{"formula": "WZrSSe₃", "sg": "P3̄m1", "case": "superlattice with 2/2 periodicity", "xc": "rVV10", "volume [Å³/atom]": 22.9}